HSE06 predicts that In5P3S3 in Pm has a calculated widest gap near the Fermi level of 1.762 eV and a calculated gap between filled and empty levels of 1.762 eV.

HSE06 predicts that LiCd3Ti4Al4Ga4 in Fmm2 has a calculated band gap of 0.00 eV.

r²SCAN predicts that Sc₅CN₄ in I4/m, #87 has a lattice constant a of 7.189 Å, a lattice constant c of 4.508 Å, a density of 4.174 g/cm³, a mean distance to the nearest neighbour of 2.232 Å and a shortest distance between two atoms of 2.227 Å.

HSE06 predicts that Mo_Ti in TiV₅Pd₂ in P4̄m2, #115 (1/4 substitution) has a substitution energy of 0.84 eV.

PBEsol gives a Ni₃Fe(0001) slab in P6₃/mmc, #194 (8.0-Å-thick slab) a surface energy of 2.37 J/m2.

HSE06 gives a La₂CrO₆(001) slab in C2/c, #15 (4.0-Å-thick slab) an ionization energy of 6.31 eV.

r2SCAN+SOC gives Irᵢ⁰ in Ca₃Ir₂Si₄ in C2/m, #12 (27 atoms per supercell, pure elements as reference) (remark: doubtful: it includes the strain energy of another functional's geometry) a formation energy of 1.01 eV.

HSE06 gives Al substituting for Mn in CsMnAs in P4/nmm (1 in 8) a largest spin moment on one atom of 4.196 μB.

r²SCAN gives Zn_Ga in Ni₂GaO₄ in I4₁/amd, #141 (1/4 substitution) a lattice constant a of 5.784 Å, a lattice constant c of 8.210 Å, a mean distance from the doped site to its 4 nearest neighbours of 1.969 Å and a change in volume per atom of -0.031 %.

PBEsol gives Pb₂InGa₃O₈ in R3̄m, #166 a mean electron effective mass of 0.88 m_e.

PBEsol gives a TiAu₃Zn₂(110) slab in P4/mmm, #123 (10.8-Å-thick slab) a net magnetic moment of 0.10 μB/atom.

r2SCAN+D3(BJ)-ATM+SOC predicts that the (11-20) surface of Sc2In3N5 in R3m (5.2 Å film) has an electron affinity of 3.60 eV.

optPBE-vdW predicts that a Rh₅Ge₃(100) slab in Pbam, #55 (13.5-Å-thick slab) has a density of states within about 0.2 eV of the Fermi level of 0.664 states/eV per atom.

PBEsol gives a MgLaNO(100) slab in Pca2₁, #29 (8.5-Å-thick slab) a surface energy of 0.79 J/m2.

PBEsol gives RuCo₆Zn in P4/mmm, #123 (remark: doubtful) a density of states within about 0.4 eV of the Fermi level of 1.576 states/eV per atom.

rev-vdW-DF2 gives a Pb₄SnSSe₄(100) slab in C2/m, #12 (12.3-Å-thick slab) an electron affinity of 4.09 eV.